{"formula": "cubic diamond (C)", "case": "boron interstitial, defect charge of -1", "xc": "GGA-PBEsol", "remark": "from a small supercell, whose images affect the defect strongly", "shortest B–C distance around B (×2) [Å]": 1.58, "harmonic boron–carbon stretch constant for the 2 closest carbon atoms [eV/Å²]": 16.3, "B–C distance (3rd nearest C atom) [Å]": 1.58, "B–C stretching force constant for the 3rd nearest C atom [eV/Å²]": 14.7, "4th shortest B–C interatomic distance [Å]": 1.61, "B–C stretching force constant for the 4th nearest C atom [eV/Å²]": 12.3}
{"formula": "4H-SiC", "sg": "P63mc", "case": "interstitial B, 4H polytype, charge +3", "xc": "GGA-PBEsol", "remark": "from a small supercell, whose images affect the defect strongly", "nearest-neighbor B–C distance [Å]": 1.73, "bond-stretching force constant k between B and its nearest C neighbor [eV/Å²]": 2.9, "B–C distance (2nd to 4th nearest C atoms) [Å]": 1.76, "bond-stretching force constant between boron and each of its 2nd to 4th closest carbon atoms [eV/Å²]": 1.5, "shortest B–Si distance around B (×6) [Å]": 2.31, "harmonic boron–silicon stretch constant for the 6 closest silicon atoms [eV/Å²]": 5.3}